Density, by material and method

Co2P (Pnma). Calculations give 7.75 g/cm³ with r2SCAN, 7.76 g/cm³ with PBE and 8.064 g/cm³ with PBEsol. Experiment gives 7.55 g/cm³ (X-ray).

nickelaustinite (CaNi(AsO4)(OH)). Calculations give 4.32 g/cm³ with r2SCAN+U. Experiment gives 4.27 g/cm³ (nickelaustinite, calculated from X-ray cell; natural, contains some Cu, Zn, Fe, Mg, Co).

NH3 (P213). Calculations give 0.97 g/cm³ with r2SCAN+rVV10. In the lab it is 0.85 g/cm³ (solid, 77 K).

CoPSe (Pbca). Calculations give 6.352 g/cm³ with r2SCAN, 6.422 g/cm³ with HSE06 and 6.56 g/cm³ with PBEsol. Measurements give 6.39 g/cm³ (pararammelsbergite type, 298 K, X-ray density).

nantokite (CuCl). Calculations give 4.28 g/cm³ with r2SCAN, 4.428 g/cm³ with PBEsol and 4.116 g/cm³ with PBE. Experiment gives 4139 kg/m³, or 4.139 g/cm³ and 4.14 g/cm³ (nantokite, measured specific gravity).

FeSbSe (P21/c). Calculations give 8.081 g/cm³ with HSE06, 7.9 g/cm³ with r2SCAN and 7.86 g/cm³ with rev-vdW-DF2. Experiment gives 7.65 g/cm³ (arsenopyrite type, 298 K, X-ray density).

AuCu3-type ThSn3. Calculations give 9.05 g/cm³ with PBE, 9.48 g/cm³ with PBEsol and 9.15 g/cm³ with r2SCAN. Measurements give 9.3 g/cm³ (L12, 298 K, X-ray powder diffraction).

Cr3B7O13I boracite. Calculations give 4.15 g/cm³ with r2SCAN+U. Measurements give 4.13 g/cm³ (cubic boracite, from X-ray cell, X-ray diffraction).

CaFeSiO4 (Pnma). Calculations give 3.57 g/cm³ with r2SCAN+U. In the lab it is 3.56 g/cm³ (kirschsteinite, olivine type, synthetic, from X-ray cell), 3.43 g/cm³ (kirschsteinite) and 3.564 g/cm³ (kirschsteinite, 298 K).

NaMnP (P4/nmm). Calculations give 3.621 g/cm³ with PBE, 3.08 g/cm³ with HSE06 and 3.22 g/cm³ with r2SCAN. Measurements give 3.13 g/cm³ (Cu2Sb type, measured density).

TmAgTe2 (P-421m). Calculations give 7.63 g/cm³ with r2SCAN, 7.854 g/cm³ with PBEsol and 7.94 g/cm³ with HSEsol. In the lab it is 7.78 g/cm³ (tetragonal, AgGdTe2 type, X-ray).

Mg2CoH5 (P4/nmm). Calculations give 2.93 g/cm³ with r2SCAN, 2.87 g/cm³ with PBE and 2.96 g/cm³ with r2SCAN+rVV10. Experiment gives 2.882 g/cm³ and 2.82 g/cm³.

CaGeO3 (I41/a). Calculations give 4.41 g/cm³ with r2SCAN, 4.39 g/cm³ with HSE06 and 4.44 g/cm³ with r2SCANh. In the lab it is 4.44 g/cm³ (garnet).

Dy3Ga5O12 (Ia-3d). Calculations give 7.4 g/cm³ with r2SCAN and 7.39 g/cm³ with HSE06. Measurements give 7.25 g/cm³ (garnet).

NaV2O5 (Pmn21). Calculations give 3.48 g/cm³ with r2SCAN+U. In the lab it is 3.42 g/cm³ (α', directly measured density) and 3.47 g/cm³ (α', X-ray density from lattice constants).

BaMg2Bi2 (P-3m1). Calculations give 5.87 g/cm³ with HSE06, 5.746 g/cm³ with PBE and 6.023 g/cm³ with PBEsol. Measurements give 5.95 g/cm³ (Al2CaSi2 type, X-ray density).